Simulation summary

r²SCAN+rVV10 run on Sc4SbTe3 (I4/mmm), (101) surface, ending in ScTe over ScTe and ScSb and, on the other side, ending in ScTe over ScSb finished: avg. surface energy γ_s = 0.78 J/m2, mean direction-averaged surface stress (tensile positive) = 1.0 N/m